| Compound | Symmetry | Case | Theory | Result |
|---|---|---|---|---|
| AgPb2Zn2GaW2O12 | I4_1/acd | temperature: 300 | r2SCAN+U | κ_L along c at 300 K (r2SCAN+U, phonon BTE) 1.12 W m⁻¹ K⁻¹ |
| 3R-CuGaO2 | - | temperature: 300 | r2SCAN+U | κ_L along c at 300 K (r2SCAN+U, phonon BTE) 39.97 W m⁻¹ K⁻¹; Δκ_lat/κ_lat on full isotopic enrichment of every element (r2SCAN+U, 300 K) 1.7 % |
| Cu2Ta3NbO11 | Cc | temperature: 300 | r2SCAN+U | κ_L along c at 300 K (r2SCAN+U, phonon BTE) 1.98 W m⁻¹ K⁻¹ |
| Tl2Mo4O13 | P6_3 | temperature: 300 | r2SCAN+U | κ_L along c at 300 K (r2SCAN+U, phonon BTE) 0.35 W m⁻¹ K⁻¹ |